Relaxed structures from a DFT study of Hf on Al's site next to Mg on Al's site in Al2O3 (R-3c)

They can include metastable forms, forms that only their symmetry keeps from distorting, and reference structures, such as a clean host or a free molecule. Many lattices were held, and may come from another functional. Learned potentials proposed many of the starting structures, and made any amorphous part.

A supercell with the defect (74 Al, 1 Hf, 1 Mg and 114 O atoms, charge +1, net moment 1 μB), relaxed in HSE06:
190
Lattice="4.7596 10.9917 -4.3321 7.1393 -9.6178 -4.3321 -11.8989 -1.374 -4.3321" pbc="T T T"
Al 0.002 -0.005 -11.089
Al 0.007 -2.759 -10.614
Al -2.375 1.377 -10.59
Al 2.378 1.374 -10.589
O -0.92 -4.132 -9.766
O -3.106 -2.863 -9.755
O 1.656 -2.857 -9.764
O -0.709 -1.276 -9.792
O 1.466 -0.005 -9.752
O -0.723 1.267 -9.752
O -0.92 4.134 -9.772
O -3.112 -5.381 -9.747
O 4.036 -1.258 -9.75
O -3.309 0.003 -9.749
O 6.22 0 -9.749
O 4.03 1.261 -9.748
O -3.105 2.857 -9.744
O 1.651 2.853 -9.743
O -3.115 5.381 -9.748
Al -2.355 -1.381 -8.979
Al -4.76 -5.494 -8.901
Al -0.007 -5.5 -8.915
Al 2.394 -1.377 -8.912
Al 7.139 -1.37 -8.905
Al -4.77 2.741 -8.921
Al 4.758 2.74 -8.902
Al -0.003 2.77 -8.903
Al -2.398 6.87 -8.91
Al 2.369 -4.108 -8.479
Al 0.035 -0.005 -8.46
Al -4.754 -8.244 -8.414
Al -2.378 -4.147 -8.44
Al -4.797 0.012 -8.443
Al 4.759 0 -8.422
Al 9.521 -0.004 -8.418
Al -2.373 4.148 -8.434
Al 2.387 4.101 -8.42
Al -4.759 8.251 -8.427
O -1.607 -0.19 -7.686
O -3.838 -9.62 -7.582
O -6.41 -8.358 -7.586
O -1.66 -8.357 -7.577
O -4.027 -6.757 -7.58
O 0.722 -6.765 -7.579
O -6.223 -5.497 -7.596
O -1.455 -5.504 -7.581
O 3.285 -5.537 -7.638
O 0.752 -4.261 -7.599
O -4.036 -4.237 -7.585
O 5.505 -4.224 -7.57
O -1.6 -2.698 -7.612
O 3.116 -2.654 -7.596
O -6.44 -2.643 -7.593
O 7.873 -2.627 -7.578
O -3.894 -1.406 -7.619
O 0.94 -1.39 -7.593
O 5.682 -1.374 -7.584
O 10.444 -1.379 -7.593
O -6.431 -0.116 -7.582
O 3.11 -0.119 -7.58
O 7.869 -0.111 -7.582
O -4.157 1.515 -7.598
O 0.72 1.476 -7.574
O 5.487 1.482 -7.589
O 10.248 1.484 -7.584
O 3.305 2.737 -7.581
O 8.065 2.745 -7.583
O -6.268 2.768 -7.583
O -1.39 2.877 -7.597
O -4.025 4.008 -7.57
O 0.766 4.023 -7.572
O 5.487 4.01 -7.586
O -6.407 5.612 -7.599
O -1.649 5.631 -7.584
O 3.117 5.601 -7.581
O -3.837 6.875 -7.591
O 0.925 6.859 -7.562
O -6.406 8.131 -7.598
O -1.66 8.143 -7.58
O -4.031 9.732 -7.58
Mg -2.364 1.412 -6.897
Al -4.837 -2.794 -6.76
Al 0.074 -2.797 -6.767
Al -4.756 5.503 -6.765
Al -7.133 -6.872 -6.742
Al -2.384 -6.875 -6.734
Al 2.353 -6.896 -6.711
Al 4.76 -2.743 -6.743
Al 9.525 -2.746 -6.747
Al -7.162 1.373 -6.741
Al 2.375 1.371 -6.738
Al 7.133 1.375 -6.748
Al 0.004 5.488 -6.74
Al 4.764 5.488 -6.737
Al -2.389 9.625 -6.733
Al -4.756 -5.504 -6.259
Al -0.006 -5.512 -6.262
Al -7.15 -1.363 -6.261
Al 2.386 -1.375 -6.261
Al 7.135 -1.372 -6.26
Al -0.005 2.747 -6.26
Al 4.751 2.745 -6.264
Al -9.525 2.754 -6.258
Al -4.846 2.756 -6.305
Al -2.37 6.885 -6.266
Al 7.141 6.864 -6.26
Al 2.386 -9.623 -6.235
Al 4.8 -5.522 -6.221
Hf -2.386 -1.34 -6.152
Al 2.377 6.867 -6.245
O 4.036 -9.735 -5.412
O 1.649 -8.139 -5.402
O 6.413 -8.137 -5.416
O -0.921 -6.875 -5.411
O 3.838 -6.87 -5.415
O -3.105 -5.624 -5.415
O 1.657 -5.616 -5.43
O 6.428 -5.611 -5.402
O -5.523 -4.022 -5.427
O -0.721 -4.002 -5.422
O 4.031 -4.038 -5.444
O -3.368 -2.883 -5.383
O 1.492 -2.778 -5.429
O -8.062 -2.743 -5.419
O 6.214 -2.749 -5.417
O -10.243 -1.486 -5.407
O -5.479 -1.487 -5.422
O -0.571 -1.474 -5.377
O 4.028 -1.499 -5.423
O -7.876 0.113 -5.413
O 1.667 0.116 -5.411
O 6.397 0.112 -5.425
O -10.439 1.375 -5.412
O -5.717 1.392 -5.405
O -0.932 1.404 -5.36
O 3.838 1.374 -5.416
O -7.886 2.638 -5.411
O 1.65 2.634 -5.413
O 6.396 2.635 -5.438
O -5.508 4.249 -5.44
O -0.713 4.247 -5.409
O 4.025 4.234 -5.424
O -3.292 5.522 -5.415
O 1.465 5.498 -5.404
O 6.216 5.493 -5.418
O -0.724 6.761 -5.411
O 4.033 6.762 -5.427
O 1.654 8.356 -5.417
O 6.418 8.352 -5.424
O 3.838 9.614 -5.418
O -3.21 0.259 -5.336
O -3.244 2.804 -5.211
Al 4.764 -8.248 -4.568
Al 2.395 -4.142 -4.577
Al -9.523 -0.001 -4.569
Al 4.748 -0.006 -4.581
Al 2.382 4.117 -4.576
Al 4.768 8.245 -4.584
Al -2.361 -4.188 -4.537
Al -4.832 0.028 -4.525
Al 0.054 0.057 -4.525
Al -2.304 4.239 -4.54
Al 2.381 -6.879 -4.078
Al -4.784 -2.775 -4.069
Al 0.045 -2.755 -4.072
Al 4.752 -2.757 -4.102
Al -7.168 1.386 -4.091
Al 2.399 1.382 -4.092
Al 0.039 5.513 -4.087
Al 4.744 5.504 -4.099
Al -2.37 1.398 -4.046
O 3.113 -5.391 -3.254
O 0.932 -4.136 -3.252
O -1.645 -2.85 -3.276
O 3.111 -2.871 -3.258
O -4.027 -1.272 -3.261
O -1.458 -0.01 -3.255
O 3.299 -0.001 -3.252
O 3.102 2.863 -3.25
O 3.099 5.387 -3.256
O 0.746 -1.259 -3.228
O -6.229 0.008 -3.243
O -4.038 1.265 -3.205
O 0.749 1.265 -3.231
O -1.638 2.884 -3.222
O 0.924 4.124 -3.243
Al -2.378 -1.38 -2.391
Al 2.392 -1.379 -2.404
Al 0.021 2.747 -2.393
Al 0.011 -0.008 -1.903
